First-principles data

* LaBN₂ in P6̄: r2SCAN meta-GGA magnetic moment 0.0 μ_B/atom
* NaAlSiTe4 in I222: r²SCAN+rVV10 magnetic moment 0.0 μ_B/atom
* Ir₇Rh in Fm3̄m: r2SCAN meta-GGA magnetic moment 0.0 μ_B/atom
* In₂BaO₄ in Fd3̄m: DFT (PBEsol) magnetic moment 0.0 μ_B/atom
* MoAlO₄ in C2/m: DFT-LDA magnetic moment 0.0 μ_B/atom
* ZrSiTe in P4/nmm: r²SCAN+D4 magnetic moment 0.0 μ_B/atom
* YLiO₂ in P4̄n2: r2SCAN meta-GGA magnetic moment 0.0 μ_B/atom
* Cu₂BaSb₂ in P4/nmm: r²SCAN+rVV10 magnetic moment 0.0 μ_B/atom
* ScAgSe₂ in R3m: r²SCAN+rVV10 magnetic moment 0.0 μ_B/atom
* Re₄Mo₃Nb in Im3̄m: r2SCAN meta-GGA magnetic moment 0.0 μ_B/atom
* Sn₂Tl₂Te₃ in C2/m: r²SCAN+rVV10 magnetic moment 0.0 μ_B/atom
* Li2SrZrF8 in I-4: r2SCAN meta-GGA magnetic moment 0.0 μ_B/atom
* Li2TlBi2 in I4mm: r²SCAN+rVV10 magnetic moment 0.0 μ_B/atom
* TaAlPt₂O₈ in Immm: r2SCAN meta-GGA magnetic moment 0.0 μ_B/atom
* vacancy-ordered double perovskite PtRb₂Br₆ in Fm3̄m: r2SCAN meta-GGA magnetic moment 0.0 μ_B/atom
* Na2CO3 in Cc: DFT (PBEsol) magnetic moment 0.0 μ_B/atom